DFT results

rhombohedral Pd3NiSn2Sb6 [R-3, no. 148], biaxial ε_∥ = +1.5%, (10-10) plane by vdW-DF-C09 -> density of electronic states g(E) within roughly 0.4 eV on either side of the Fermi level 0.433 states/eV per atom
hexagonal BaMg6Ag4 [P-6m2, no. 187] by GGA-PBEsol -> density of electronic states g(E) within roughly 0.4 eV on either side of the Fermi level 0.543 states/eV per atom
spinel MgTi2O4, biaxial ε_∥ = -3.6%, (111) plane by LAK -> density of electronic states g(E) within roughly 0.4 eV on either side of the Fermi level 0.583 states/eV per atom
trigonal RuSn4 [P3121, no. 152] by optB88-vdW -> density of electronic states g(E) within roughly 0.4 eV on either side of the Fermi level 0.477 states/eV per atom
Lu6Se5 [C2/m], +0.8% biaxial strain in the (001) plane by r2SCAN+D3(BJ)-ATM -> density of electronic states g(E) within roughly 0.4 eV on either side of the Fermi level 0.530 states/eV per atom
Y4BSeS2 [Imma], Imma order with 62% unlike pairs by BLYP -> density of electronic states g(E) within roughly 0.4 eV on either side of the Fermi level 0.337 states/eV per atom
Ag2ZnSnS4 [P-42m], P-42m order with 33% unlike pairs by GGA-PBEsol -> density of electronic states g(E) within roughly 0.4 eV on either side of the Fermi level 0.486 states/eV per atom, ΔE relative to the P-42c configuration 176.4 meV/atom
L12 FePd3, ISPIN = 1 by GGA-PBEsol -> density of electronic states g(E) within roughly 0.4 eV on either side of the Fermi level 2.187 states/eV per atom, total energy with respect to the ferromagnetically initialised solution 1230 meV per Fe atom
tetragonal HfTiIr4Zn2 [P4/mmm, no. 123], ordered P4/mmm structure with 33% unlike-atom pairs by GGA-PBEsol -> density of electronic states g(E) within roughly 0.4 eV on either side of the Fermi level 0.340 states/eV per atom, energy relative to the P4/mmm ordering with 100% unlike pairs 37.08 meV/atom
trigonal W2MoSiC4 [P3m1, no. 156], biaxial ε_∥ = -1%, (0001) plane by HSE -> density of electronic states g(E) within roughly 0.4 eV on either side of the Fermi level 0.379 states/eV per atom
orthorhombic AgAuIn4 [Ama2, no. 40] by GGA-PBEsol (remark: doubtful) -> density of electronic states g(E) within roughly 0.4 eV on either side of the Fermi level 0.327 states/eV per atom
tetragonal La2CoIr3B4C2 [P42/nnm, no. 134] by r²SCAN -> density of electronic states g(E) within roughly 0.4 eV on either side of the Fermi level 0.533 states/eV per atom, ΔE relative to the C222 configuration 1.533 meV/atom